DFT results

Within PET-MAD-S 1.6 (machine-learned potential), tetragonal Ge2 Si3 Sn1 [I$\bar{4}$m2, #119] is found to have a formation energy of 0.06 eV per atom.